Simulation summary

At the PET-OMat-S (machine-learned potential) level, EuHg (Pm3̄m, No. 221) (initial structure: Pnma) shows an energy relative to the CsCl-type phase of 0.00 meV/atom.
According to DFT-r2SCAN, Fe4CoGe2 (R-3m) (remark: doubtful: it includes the strain energy of another functional's geometry) has a formation energy from the elements of 0.00 eV/atom.